DFT results

Q: What does LAK on r2SCAN geometries give for a Zn atom (bonded to 4 O; 3.92 Å from the defect) at an O vacancy (charge +2; the missing O was bonded to 4 Zn; nearest metals Zn at 2.0 Å, Zn at 2.1 Å, Zn at 2.3 Å, Zn at 2.5 Å and Zn at 3.5 Å) in amorphous In-Zn oxide (In:Zn = 1:2) (remark: such values missed their lab check; a learned potential made the glass; includes a lasting rearrangement of the glass)?
A: The zinc-67 quadrupolar coupling C_Q is 19.5 MHz.

Q: What does harmonic transition-state theory on optB88-vdW//rev-vdW-DF2 give for AlH(CH3)2(ads) → Al(CH3)2(ads) + H(ads) on Al3Ti(110) (Al termination, Cl precoverage 10.0 nm⁻²) (supercell area of 1.4 nm²) (remark: the same calculation in rev-vdW-DF2 missed its lab check on clean surfaces' barriers; the layer has a lower arrangement that the search missed; the barrier may be far too high, as the path may not begin at the reactant's lowest pose; the saddle has no imaginary mode on a rigid slab; the surface itself rearranges; may include a further rebuilding of the surface; any barrier to entering the layer is left out)?
A: The decadic logarithm of the reactive sticking coefficient at 300 °C in the absence of blocking by the layer is 0.0.

Q: What does r²SCAN give for an O atom (bonded to 3 In and 1 Ga; 3.23 Å from the defect) at interstitial H (charge +1; as a hydroxyl; nearest metals Ga at 2.4 Å, In at 2.6 Å, Ga at 2.7 Å, Ga at 2.7 Å and In at 3.2 Å) in In-Ga-Zn oxide (amorphous, 3:2:1 metal atomic ratio) (remark: not checked against measurements; a learned potential made the glass; without the cell's charged background, about 0.2 eV higher per unit of positive charge; with the core hole its sign may differ)?
A: The O 1s binding energy shift in the initial-state approximation, relative to the O mean in the pristine film is 0.08 eV and the defect-induced initial-state shift in the O 1s binding energy of the same atom is 0.28 eV.

Task: estimate the HSE06 on r2SCAN geometries result for an In atom (bonded to 6 O at 2.08 to 2.34 Å) in amorphous indium-gallium oxide (3:1 In:Ga) (undefected host, quenched structure no. 6) (remark: such values missed their lab check, which had only other elements; a learned potential made the glass).
Answer: indium-115 quadrupolar coupling C_Q 119 MHz

Task: estimate the r²SCAN result for Y on Zr's site next to a vacancy of O in monoclinic ZrO2 (P21/c) (charge +1, on the O site with 3 Zr at 2.05 to 2.16 Å) (remark: such values missed their lab check, which had only other elements).
Answer: initial-state Zr 3d core-level shift ΔEB with respect to the perfect crystal for the atom at 2.8 Å from the defect centre 0.11 eV, initial-state Zr 3d core-level shift ΔEB with respect to the perfect crystal for the atom at 3.2 Å from the defect centre 0.32 eV, initial-state Zr 3d core-level shift ΔEB with respect to the perfect crystal for the atom at 3.7 Å from the defect centre 0.26 eV, initial-state Zr 3d core-level shift ΔEB with respect to the perfect crystal for the atom at 4.4 Å from the defect centre 0.06 eV and initial-state Zr 3d core-level shift ΔEB with respect to the perfect crystal for the atom at 5.3 Å from the defect centre 0.40 eV

Q: What does r2SCAN + harmonic transition-state theory give for a near-interface Si dangling bond with three O back-bonds at SiO2/Si-strained Si0.75Ge0.25(110) (4.3 Å into the amorphous SiO2 from interface 2, total charge 0, reaction: Si-H → bare Si + H on a nearby anion) (remark: one path at one site in one model; only H's modes are counted; no tunnelling; the same calculation in HSE06 missed its lab check)?
A: The kH/kD for the forward reaction at 125 °C is 2.3 and the kH/kD for the forward reaction at 400 °C is 1.7.

Q: What does ωB97M-V/SMD//B3LYP-D4 give for the aqueous cleavage of the Si-N bond of Si(NH2)3-N(CH3)SiH3 (a cluster model of SiCN) by water (3 further explicit waters, in pure water, associative path) (remark: this method missed its lab check)?
A: The electronic energy of the third intermediate (an adduct) with respect to the isolated reactants is -73.9 kJ/mol, the ΔEel(TS4, H transfer) vs. separated reactants is -41.0 kJ/mol, the electronic energy ΔE of the fourth reaction intermediate (adduct) referenced to infinitely separated reactants is -52.4 kJ/mol and the TS5 electronic energy for the Si–N scission step referenced to the reactants at infinite separation is -34.9 kJ/mol.

Task: estimate the harmonic transition-state theory on RPBE//rev-vdW-DF2 result for the reaction Al(hfac)I* → AlI* + hfac* on Al/Cu-terminated η2-CuAl(001) (axes b < c < a) (hfac: hexafluoroacetylacetonate) (remark: the barrier may be too low, as DFT didn't follow the whole path).
Answer: log10 of the rate constant of the forward reaction in s⁻¹ at 200 °C -0.5, log10 of the rate constant of the forward reaction in s⁻¹ at 300 °C 1.9, log10 of the rate constant of the forward reaction in s⁻¹ at 400 °C 3.7 and log₁₀(k_−1/s⁻¹), reverse step, per site with θ = 1 for each reacting adsorbate, T = 300 °C 7.1

Task: estimate the HISS result for Pd on Cd's site in zinc-blende CdTe (F-43m) (net spin 3 μB at charge +1 and 2 μB at charge 0) (remark: such values missed their lab check).
Answer: vertical emission energy for radiative capture of an electron by the defect in charge state +1 1.47 eV and vertical valence-band-to-defect transition energy, initial charge +1 0.37 eV

Q: What does r2SCAN-D4//ωB97X-D3(BJ) give for an intermediate of the gas-phase silylation Ti(N(CH3)2)4 + SiH2Cl2 → Ti(N(CH3)2)3(SiHCl2) + HN(CH3)2 (S = 0, reacting bonds present: only the original Ti-N and the newly formed H-N) (remark: not checked against measurements)?
A: The enthalpy at 298 K with respect to the infinitely separated reactants is 64.7 kJ/mol.

Task: estimate the HSE06 result for interstitial hydrogen near the interfaces of Si3N4 with the two polar faces of GaN (interface 1: Ga-polar GaN (0001) vs. amorphous Si3N4, site 1.0 Å inside the Si3N4, bonded to 1 N when charged +1, to 1 Si when charged -1, Fermi level at the GaN valence-band top, with respect to H2 molecules) (remark: one site in one model; not checked against measurements).
Answer: E^f (q = +1) -2.63 eV

Q: What does r²SCAN give for the Al_{Si}–N_{O} complex in zircon (ZrSiO4) (charge +3, C1 symmetry, atom: the defect's N, with 1 O as neighbours)?
A: The highest single-atom vibrational wavenumber with all other atoms frozen is 1338 cm-1, the middle principal Einstein frequency of the atom with the rest of the lattice held fixed is 260 cm-1 and the Einstein wavenumber along the softest principal axis (all other atoms fixed) is 205 cm-1.

Task: estimate the PBEsol on HSE06 geometries result for Co_{Ti} in tetragonal SrTiO3 (#140) (charge -1, spin 2, about C1 symmetry, nucleus: O with 1 Co at 1.85 Å, 1 Ti at 2.05 Å and 3 Sr at 2.64 to 2.78 Å, 1.85 Å from the atom with the most spin) (remark: the ground state is unsure; some of the distortion may be the host's own).
Answer: Fermi contact hyperfine coupling a_iso of ¹⁷O -16.2 MHz, electron–nuclear dipolar coupling constant T for ¹⁷O (A∥ = A_iso + 2T) -0.42 MHz, ¹⁷O nuclear quadrupole coupling e²Qq/h -1.24 MHz and N↑ − N↓ in the atom's Voronoi cell 0.343 electrons

Q: What does RPBE on r2SCAN geometries give for Ta_{Si} in cubic Ni3 Si1 (#221) (element-rich limits at μi = μi(pure element) or where a vacancy formation energy reaches zero, other compounds neglected) (remark: not checked against measurements)?
A: The dissolution energy of Ta from bulk Ta (Ni-rich) is -1.11 eV and the dissolution energy of Ta from bulk Ta (Si-rich) is 0.60 eV.

Q: What does r2SCAN+rVV10 give for one Sr atom on free-standing graphene bearing a double vacancy with 4 rim substitutions alternating between N and O (at the relaxed adatom position)?
A: The Bader charge of Sr is 1.62 e, the Hirshfeld spin moment of Sr is 0.00 μB, the total magnetic moment is 0.0 μB, the distance of closest approach between Sr and N atoms is 2.37 Å, the distance of closest approach between Sr and O atoms is 2.41 Å and the distance of closest approach between Sr and C atoms is 2.87 Å.

Q: What does r2SCAN+rVV10 give for C2H6 adsorbed on α-cristobalite SiO2(101) with 4.9 F per nm² (undissociated, 0.61 molecules/nm²) (remark: not checked against measurements)?
A: The adsorption energy, negative when adsorption is favourable is -0.24 eV.

Q: What does r²SCAN give for Hf-segregated Mo(001)/TiN(001) coincidence interface (one solute atom per 0.79 nm², with TiN strained -0.7% and -0.7% to fit a 8:9 surface-cell match at 45° rotation) (remark: not checked against measurements; an idealized interface, with no sites tried inside the TiN)?
A: The minimum segregation energy over all sites, relative to a substitutional site in bulk Mo (negative if bound) is -1.22 eV.

Q: What does HSE06 give for Ni_{Zn} in cubic ordered Mg0.125Zn0.875Se (#216) (ordered alloy, 24g site, 4 Se neighbours at a mean 2.46 Å)?
A: The nearest-neighbour Ni–Se distance, charge state 0 is 2.42 Å, the magnitude of the Ni displacement from its lattice site for defect charge 0 is 0.09 Å, the nearest-neighbour Ni–Se distance, charge state -1 is 2.43 Å and the magnitude of the Ni displacement from its lattice site for defect charge -1 is 0.07 Å.

Q: What does r2SCAN on geometries relaxed in each spin give for gaseous Fe(C5H7O3)3 (C5H7O3 has SMILES COC(=O)C=C(C)[O-]) (from the crystal with space group P-1, 2 formula units per primitive cell, hypothetical packing copied from the Al analogue)?
A: The relative energy of the S = 1/2 state with respect to the S = 5/2 state is 46 kJ/mol and the relative energy of the S = 3/2 state with respect to the S = 5/2 state is 76 kJ/mol.

Task: estimate the DD-r2SCAN result for Ir on Zn's site in wurtzite ZnO (P63mc) (net spin 1 μB at charge +2 and 2 μB at charge +1) (remark: from an extrapolated curve; such barriers missed their lab check, and real ones can be far lower).
Answer: classical barrier to electron trapping by the defect in charge state +2, from configuration-coordinate curves 0.05 eV and classical h⁺ capture barrier (CCD curve crossing, q_initial = +1) 0.15 eV

Q: What does r²SCAN give for a Zn atom (bonded to 4 O at 1.95 to 2.02 Å) in amorphous In-Ga-Zn oxide (In:Ga:Zn = 1:1:4) (defect-free, quenched sample 5) (remark: such values missed their lab check; a learned potential made the glass)?
A: The zinc-67 quadrupolar coupling C_Q is -8.6 MHz and the quadrupolar asymmetry parameter ηQ is 0.83.

Task: estimate the HSE06 result for the Zr_{Al}–H_{i} complex in alpha-Al2O3 (#167) (charge +1, spin 1/2, about C1 symmetry, nucleus: Zr with 1 H at 1.93 Å and 6 O at 1.99 to 2.14 Å, part of the defect, 1.93 Å from the atom with the most spin) (remark: this charge is never the stable one).
Answer: Nf↑ − Nf↓ in the atom's PAW sphere 0.003 electrons

Task: estimate the r²SCAN result for orthorhombic Hf1 O2 (#29) (polar orthorhombic, shortest axis b and longest a, tensile loading along [010] with the other five stress components relaxed).
Answer: deformation energy ΔE at 15% strain in tension 245.5 meV per atom, deformation energy ΔE at 16.2% strain in tension 279.5 meV per atom and deformation energy ΔE at 17.5% strain in tension 312.5 meV per atom

Task: estimate the LAK ΔSCF on r2SCAN geometries result for an O atom (neighbours Zn at 1.95 Å (which has 4 O), Ga at 1.96 Å (3 O), Zn at 1.98 Å (4 O), In at 2.21 Å (5 O); 3.21 Å from the defect) at an O vacancy (charge 0; the missing O was bonded to 1 Ga and 2 Zn; nearest metals Zn at 1.3 Å, Ga at 1.6 Å, Ga at 2.8 Å, Zn at 2.9 Å and Zn at 3.4 Å) in In-Ga-Zn oxide (amorphous, 1:3:6 metal atomic ratio) (remark: not checked against measurements; a learned potential made the glass).
Answer: O 1s BE shift vs. mean O BE of the defect-free film 0.02 eV